Calculated properties

DFT (r2SCAN) gives NdNiAl4 (space group Cmcm) a DOS at E_F of 0.33 per eV per atom.
DFT (r2SCAN) predicts that BaCu2Ga (space group P63/mmc) has a DOS at E_F of 0.48 per eV per atom.